Calculated properties

According to r²SCAN on r²SCAN+rVV10 geometries, a surface W atom (bonded to 10 W, and to Si of the adsorbate; level with the adsorbate-free surface's top heavy atom; W-W 2.70 to 3.19 Å, W-adsorbate Si 2.75 Å) beside reacted SiI4 (split into Si (on W) and 4 × I (on W)) on bare W(110) (coverage 0.88 per nm²) (remark: other products may be lower) has a Bader charge of W (ground state) of 0.16 e and a Bader charge of W (with the core hole, counting its charge) of -0.43 e.